DFT results

Q: What does r2SCAN+rVV10 give for Co_2 cluster on β-Si3N4(10-10) with 4.5 NH2 and 4.5 NH groups per nm² (lowest in energy among the flat-lying isomers) (remark: may include a change of the surface itself)?
A: The shortest Co-Co distance in the cluster is 2.37 Å, the shortest distance to a surface N atom is 2.18 Å, the Bader charge transfer from the cluster to the support (positive when the cluster loses electrons) is 0.06 e, the net Hirshfeld spin moment of the cluster is 4.0 μB and the cluster–support adhesion energy, E_adh (gas-phase cluster fixed in the adsorbed geometry as reference, positive for binding) is 2.27 eV.

Task: estimate the r2SCAN+rVV10 result for Co_2 on H-terminated α-cristobalite SiO2(101) (Si-H density 4.9 nm⁻²) (minimum-energy piled-up or vertical arrangement).
Answer: shortest Co-Co distance in the cluster 2.20 Å, shortest distance to a surface H atom 1.53 Å, Bader charge transfer from the cluster to the support (positive when the cluster loses electrons) 0.14 e, net Hirshfeld spin moment of the cluster 4.1 μB and cluster–support adhesion energy, E_adh (gas-phase cluster fixed in the adsorbed geometry as reference, positive for binding) 1.06 eV